Within HISS, Br(O) in monoclinic hafnium dioxide [P2_1/c] (oxygen site having 3 hafnium neighbours, mean distance 2.08 Å, excess of spin-up over spin-down worth 0 μB at charge +3 and 1 μB at charge +2) (remark: it has rearranged away from the named sites; a lower electronic state was found; one charge is never the lowest (negative U); such values missed their lab check) is found to have a vertical photoluminescence energy for electron capture at charge +3 of 1.65 eV.